Calculated properties

At the r2SCAN+rVV10 level, GeBr2 [P-3m1] shows a Γ-point frequency of the computational cell's topmost phonon branch of 196.8 cm^-1.